First-principles data

TiTaCo6 intermetallic (P4/mmm), +3% [100] uniaxial strain / DFT (PBE) / calculated band gap 0.00 eV
VTiN2 (vanadium titanium nitride) (P-3m1) / r2SCAN meta-GGA / density of states within about 0.2 eV of the Fermi level 0.337 states/eV per atom / mean Fermi velocity 4.088 10⁵ m/s / spin polarisation near the Fermi level 13.74 % / largest spin moment on one atom 1.028 μB